Simulation summary

compound	system	functional	R(H-Al) in the transition-state geometry, new bond [Å]	R(H-N) in the transition-state geometry, new bond [Å]	TS bond length of the H–H bond that is cleaved [Å]	lower bound on ν_imag at the transition state [cm⁻¹]
clean AlN(000-1)-2×2 with Al adatoms	reaction H2(g) → H* + H* (dissociative adsorption; H goes to the Al adatom and H to the N rest atom) at an adatom and the nearest rest atom (bare Al and bare N), 1.00 nm² cell	r2SCAN+rVV10	2.05	1.56	0.94	827